Compound, Space group, Case, Method, Result
rock-salt InP, -, "Pd replacing In, substitution level 1/16", r²SCAN, D(E) averaged from about 0.4 eV below to about 0.4 eV above EF 0.407 states/eV per atom
Ta3AlC2, P63/mmc, "Na substituting for Ta (3-fold site), 1 in 24", PBEsol, D(E) averaged from about 0.4 eV below to about 0.4 eV above EF 0.254 states/eV per atom
GeLa8Se7, No. 139, "S replacing Se (site 2 of 2), substitution level 1/14", r2SCAN+rVV10, D(E) averaged from about 0.4 eV below to about 0.4 eV above EF 0.514 states/eV per atom
AlMn2Zn, No. 123, -, SOGGA, D(E) averaged from about 0.4 eV below to about 0.4 eV above EF 0.653 states/eV per atom; spin polarisation near the Fermi level -38.05 %; maximum site-projected spin moment 2.729 Bohr magnetons
B6Fe5Ni, No. 38, "neutral Fe-site vacancy (site 2 of 3), periodic cell with 36 atoms", HSE12, D(E) averaged from about 0.4 eV below to about 0.4 eV above EF 0.192 states/eV per atom; spin polarisation near the Fermi level -19.25 %; cell spin magnetic moment 30.72 Bohr magnetons; maximum site-projected spin moment 2.537 Bohr magnetons
Pt2SSeTe2, No. 164, -, MS1, D(E) averaged from about 0.4 eV below to about 0.4 eV above EF 0.396 states/eV per atom
AuCrPd2, No. 123, "W replacing Cr, substitution level 1/8", r2SCAN+rVV10, D(E) averaged from about 0.4 eV below to about 0.4 eV above EF 0.696 states/eV per atom; spin polarisation near the Fermi level 69.61 %; cell spin magnetic moment 26.72 Bohr magnetons; maximum site-projected spin moment 3.740 Bohr magnetons
GaPdY2, No. 225, "La replacing Y, substitution level 1/16", r²SCAN, D(E) averaged from about 0.4 eV below to about 0.4 eV above EF 0.583 states/eV per atom